DFT results

| compound | case | theory | closest Au···Au contact within the cluster [Å] | d_min(S_surf) [Å] | cluster net charge from Bader analysis [e] | m_s of the cluster (Hirshfeld, net) [μB] | cluster/support interaction energy with the isolated cluster kept at its adsorbed geometry (positive for attraction) [eV] |
|---|---|---|---|---|---|---|---|
| a 3-atom Au cluster on monolayer 1T-SnS2 | lowest heaped or upright form | r²SCAN+rVV10 | 2.56 | 2.32 | 0.28 | 0.0 | 3.13 |